B$_{4}$FMg$_{2}$Ti (space group R$\bar{3}$m) / DFT-r2SCAN / E$_{form}$ -1.0 eV/atom
AlTaO4 (space group Pbcn) / DFT-r2SCAN / E$_{form}$ -3.2 eV/atom
Mg$_{3}$S$_{2}$Se (space group Immm) / r2SCAN+rVV10 / E$_{form}$ -1.6 eV/atom
AsORhY (space group P4/nmm) / DFT-PBEsol / E$_{form}$ -2.0 eV/atom
Hf$_{3}$N$_{2}$Sn$_{2}$ (space group P$\bar{3}$m1) / DFT-r2SCAN / E$_{form}$ -1.0 eV/atom
AlCsMgS$_{3}$ (space group C222$_{1}$) / r2SCAN+rVV10 / E$_{form}$ -1.5 eV/atom
Al$_{2}$BeO$_{7}$Y$_{2}$ (space group P$\bar{4}$2$_{1}$m) / DFT-r2SCAN / E$_{form}$ -3.4 eV/atom
Co$_{11}$Fe$_{8}$Ge$_{4}$ (space group P$\bar{4}$2m) / DFT-r2SCAN / E$_{form}$ -0.2 eV/atom
Ge2NbOF7 (space group Pc) / r2SCAN+rVV10 / E$_{form}$ -2.7 eV/atom
Bi$_{2}$MgS$_{4}$ (space group C2/m) / DFT-HSE06 / E$_{form}$ -0.7 eV/atom
FeIr$_{5}$La$_{4}$ (space group Pmna) / DFT-r2SCAN / E$_{form}$ -0.7 eV/atom
NaO$_{8}$Sr$_{6}$ (space group P2$_{1}$/m) / DFT-r2SCAN / E$_{form}$ -2.5 eV/atom
O$_{7}$PbV$_{2}$ (space group P$\bar{1}$) / r2SCAN+U / E$_{form}$ -1.9 eV/atom
K2ZnSb(SH)S3 (space group P-1) / DFT-r2SCAN / E$_{form}$ -0.9 eV/atom
MnSi$_{5}$Th$_{3}$ (space group P$\bar{6}$2m) / DFT-r2SCAN / E$_{form}$ -0.6 eV/atom
Ca$_{2}$GaInO$_{5}$ (space group Ima2) / DFT-r2SCAN / E$_{form}$ -2.5 eV/atom
BC$_{4}$PSi$_{4}$ (space group R3m) / DFT-r2SCAN / E$_{form}$ -0.3 eV/atom
GaHf$_{2}$KO$_{6}$ (space group Cmcm) / r2SCAN+rVV10 / E$_{form}$ -3.0 eV/atom
ErOF (erbium oxyfluoride) (space group R$\bar{3}$m) / DFT-r2SCAN / E$_{form}$ -4.3 eV/atom
Al$_{2}$MgP$_{4}$Si (space group I$\bar{4}$2m) / DFT-r2SCAN / E$_{form}$ -0.6 eV/atom
ClCsO$_{4}$PbSi$_{2}$ (space group P$\bar{3}$m1) / DFT-r2SCAN / E$_{form}$ -2.4 eV/atom